{"formula": "tetragonal BaTiO3", "sg": "P4mm", "case": "Si on Ti's site", "xc": "r2SCAN with HSE06 band edges + a polaron self-interaction correction", "remark": "the perfect host is probably unstable at 0 K; a charge may not be stable", "ZPL energy for electron capture by the +1 charge state [eV]": 2.45, "reorganization energy for electron capture by the q = +1 defect [eV]": 1.35, "average phonon energy for electron capture in charge state +1 [meV]": 52, "S (Huang–Rhys, lower bound) for e⁻ capture at q = +1": 25.8, "classical barrier for electron capture by multiphonon emission at a center of charge +1 [eV]": 0.22, "PL FWHM (300 K, electron capture, initial charge +1) [eV]": 0.71}
{"formula": "defect complex of an O vacancy and 2 N substituted for 2 adjoining O in the vicinity of the a-SiO2–a-InGaZnO4 interface (structural model 2)", "case": "distance from interface 2 into the amorphous InGaZnO4: 0.5 Å", "xc": "r2SCAN", "remark": "one site in one model; one charge is only metastable; the defect moves or rebonds away from this site; includes a wider rearrangement of the stack; the same calculation in HSE06 missed its lab check", "ε(0/-1) − E_VBM, a-InGaZnO4 [eV]": 4.10, "ε(0/-2) − E_VBM, a-InGaZnO4 [eV]": 2.57}
{"formula": "abstraction reaction NbF5 + SiCl3 → NbF4 + SiCl3F in the gas phase", "xc": "PW6B95-D3(BJ)//ωB97X-D3(BJ)", "remark": "the same calculation in ωB97M-V missed its lab check on transition metals' reaction enthalpies", "298 K reaction enthalpy [kJ/mol]": -124.8}
{"formula": "amorphous form of InGaZnO4", "case": "O atom (neighbours Ga at 1.82 Å (which has 4 O), Zn at 1.97 Å (3 O), In at 2.09 Å (5 O); 2.41 Å from the defect) at an O vacancy (charge 0; the missing O was bonded to 1 In, 1 Ga and 1 Zn; nearest metals Zn at 1.7 Å, Ga at 1.7 Å, In at 2.5 Å, Ga at 2.6 Å and In at 2.9 Å), broadening width 1 eV, energies corrected to reproduce the experimental peak in ZnO", "xc": "r2SCAN with a full core hole", "remark": "not checked against measurements; a learned potential made the glass; includes a lasting rearrangement of the glass", "O K-edge XAS peak cross-section (1st of 2 peaks) [Mb]": 1.19, "X-ray absorption cross-section σ at the 2nd of 2 O K-edge peaks [Mb]": 0.44}
{"formula": "dissociative electron ionisation of isolated ScO(OH) (products: ScO, OH⁺, 2 e⁻)", "xc": "B2GP-PLYP-D3(BJ)//ωB97X-D3(BJ)", "remark": "not checked against measurements", "thermodynamic threshold (T = 0 K) [eV]": 17.60}
{"formula": "amorphous Si2N2O slab bearing NH2 (1.7 nm⁻²), OH (3.4 nm⁻²) and NH (3.4 nm⁻²)", "case": "reaction PH3 → PH2* + H* (with the H going to the surface's N or O, opening one of the surface's Si-N bonds), A = 1.18 nm², P = 10 Pa", "xc": "transition-state theory on r2SCAN+rVV10", "remark": "this method missed its lab check on sticking probabilities; its edge-sharing tetrahedra may be unusually reactive; one patch of a glass that a learned potential made; the product can fall back, so it assumes a further step that takes 1 s; the slab has a lower form", "log10 of the net rate per site in s⁻¹ at 150 °C, ignoring competing reactions": -18.4, "log10 of the net rate per site in s⁻¹ at 250 °C, ignoring competing reactions": -15.1, "log10 of the net rate per site in s⁻¹ at 350 °C, ignoring competing reactions": -14.3, "log10 of the net rate per site in s⁻¹ at 450 °C, ignoring competing reactions": -13.9}
{"formula": "trigonal NiCuSb2", "sg": "P-3m1, #164", "case": "single-crystalline, specularity parameter p = 0, average over crystal orientations", "xc": "r2SCAN + SOC + a Boltzmann size-effect model", "remark": "not checked against measurements; its bulk resistivity comes from a calculation that missed its lab check", "resistivity of a 5 nm wide square wire at 295 K [μΩ cm]": 34.9, "resistivity of a 10 nm wide square wire at 295 K [μΩ cm]": 22.3, "resistivity of a 20 nm wide square wire at 295 K [μΩ cm]": 15.9, "resistivity of a 50 nm wide square wire at 295 K [μΩ cm]": 12.1}
{"formula": "cyclo[C(CHCH2)CHCHCHCHCH](ads) on Ru(0001)", "xc": "rev-vdW-DF2", "ΔE_ZPE upon adsorption [eV]": -0.08, "net atoms-in-molecules (AIM) charge of the adsorbate [e]": -0.61, "work function change upon adsorption at one adsorbate per 1.02 nm² [eV]": -1.22, "top harmonic vibrational frequency of the adsorbed species [cm^-1]": 3067}
{"formula": "reaction Rh(acac)* + H* → Rh* + Hacac* on Si-terminated MnP-type RhSi(011) (axes b < a < c)", "case": "Hacac: acetylacetone (enol), acac: acetylacetonate", "xc": "rev-vdW-DF2", "remark": "this method missed its lab check; the saddle is only one stage's, and another may be higher; the barrier may be far too high, as the path may not begin at the reactant's lowest pose; DFT didn't follow the whole path", "transition-state energy relative to the separately adsorbed reactants [eV]": 1.82}
{"formula": "amorphous Al2O3 with 7.2 OH per nm²", "case": "F atom (bonded to Al of the surface) of reacted MoF6 (split into F5MoO (with O from the slab, with no bond to the surface) and F (on Al)), coverage 0.90 per nm²", "xc": "r2SCAN ΔSCF on r2SCAN+rVV10 geometries", "remark": "its lab check passed, but had no case like this; one small patch, and a learned potential made the glass; the surface is metastable, as it has a lower form; includes a rearrangement of the slab; other products may be lower", "F 1s BE (vs. E_vac of the adsorbate-free surface, one-point calibration to experiment) [eV]": 689.69}
{"formula": "m-ZrO2", "case": "Li_Zr center, μ_tot(q = -2) = 1 μB, μ_tot(q = -3) = 0 μB", "xc": "HISS", "remark": "one charge is never the lowest (negative U); the host also self-traps holes; such barriers missed their lab check, and real ones can be far lower", "nonradiative hole capture barrier in the Marcus approximation, charge state -3 before capture [eV]": 0.01}
{"formula": "a-In–Ga–Zn–O with cation ratio In:Ga:Zn = 1:1:2", "case": "O atom (bonded to 2 In and 1 Zn; 2.99 Å from the defect) at interstitial H (charge -1; as H on metal; nearest metals In at 1.8 Å, In at 2.0 Å, In at 2.9 Å, Zn at 3.0 Å and Zn at 3.0 Å)", "xc": "LAK on r2SCAN geometries", "remark": "such values missed their lab check; a learned potential made the glass; usually not the lowest form at this charge; includes a lasting rearrangement of the glass", "¹⁷O quadrupole coupling C_Q (eQV_zz/h) [MHz]": 5.04}